Formula; Space group; Functional; Result
Nb-Mo-Ir compound Nb₃Mo₂Ir; Cmmm; DFT-r2SCAN; "ε″ (interband, 3 eV) 19; ε″ (interband, 5 eV) 18"
Ba-Cu-Zn compound Ba₂Cu₂Zn₁₅; R3̄m; DFT-r2SCAN; "absorption cross section per particle volume (C_abs/V) for a small sphere immersed in water, 400 to 700 nm 12 μm²/μm³; absorption cross section per particle volume (C_abs/V) for a small sphere immersed in water, 700 to 1350 nm 3.3 μm²/μm³"
hafnium nickel nitride (Hf₄NiN₂); Cmcm; DFT-r2SCAN; "average Bader charge of Hf 1.52 e; average Bader charge of Ni -2.09 e; average Bader charge of N -2.00 e"
Nb₃WTe₆Se₂; Imm2; r2SCAN+rVV10; electronic DOS at the Fermi energy 0.37 per eV per atom